Simulation summary

Mn2OSe (R-3m), pressurized to 5 GPa by DFT (PBE) → net spin moment 2.0 μB per atom
epsilon-CoSi, (111) in-plane biaxial strain of +0.8% by GFN1-xTB (tight binding) → volume 12 A^3/atom
SnWS2Se2 (P3m1) by rVV10 (remark: without LO-TO splitting) → highest phonon wavenumber at q = 0 (without LO–TO splitting) 328 cm^-1
Ba6ZrSnO2 (P4/mmm) by DFT (r2SCAN) → electronic density of states near the Fermi level (within about 0.2 eV) 1.115 states/eV per atom
PdPtZn2 (P4/mmm) by DFT (PBE) → electronic density of states near the Fermi level (within about 0.2 eV) 0.321 states/eV per atom, ⟨vF⟩ 7.780 10⁵ m/s
SnSi2 (P6/mmm), pressurized to 3 GPa by PET-OMat-S (machine-learned potential) → volume 20 A^3/atom
ordered Sn0.5Ge0.5ScSbS4 (C222), (001) in-plane biaxial strain of +1.5% by DFT (PBEsol) → energy difference ΔE with respect to the unstrained lattice 2.868 meV atom⁻¹, direction-averaged in-plane stress σip (positive for tension) 1.436 GPa
ZrSSe, atomically thin sheet, at the lattice parameters of SnSSe by DFT (r2SCAN) → calculated VBM–CBM gap 0.9 eV
PbBe3O4 (P-62c), at the lattice parameters of BaBe3O4 by PBE0@PBE → calculated VBM–CBM gap 5.2 eV
ordered HgSe0.5Te0.5 (R-3m) by DFT (r2SCAN) → electronic density of states near the Fermi level (within about 0.2 eV) 0.539 states/eV per atom, ⟨vF⟩ 6.297 10⁵ m/s
TaS2, atomically thin sheet, both in-plane lattice constants changed by +4% by DFT (PBE) → mean nearest-neighbour distance 2.519 Å, geometric thickness (center to center of the outermost atoms) 3.048 Å, smallest first-neighbour distance of tantalum 2.519 Å, first-shell Ta bond distance (max.) 2.519 Å
PtAu2 (Cmcm) by DFT-LDA (remark: doubtful) → electronic density of states near the Fermi level (within about 0.2 eV) 0.399 states/eV per atom